| formula | symmetry | system | functional | remark | isotropic hyperfine interaction with the ²⁹Si nucleus [MHz] | anisotropic part b of the silicon-29 hyperfine interaction (where A∥ = a + 2b) [MHz] |
|---|---|---|---|---|---|---|
| diamond cubic Si | Fd-3m | As on Si's site next to Zn on Si's site, charge 0, spin 1/2, about Cs symmetry, nucleus: Si with 4 Si at 2.35 to 2.36 Å, 3.81 Å from the atom with the most spin, mean of 2 alike, the higher in isotropic coupling's size of 2 such | r²SCAN on HSE06 geometries | the isotropic part lacks core polarization | -7.93 | -2.67 |